Mg₂Cd₂SeTe₃ (space group C2, no. 5), neutral magnesium on the cadmium site (next to 4 Te), 32-atom supercell, elemental reference states by r²SCAN -> defect formation energy -1.01 eV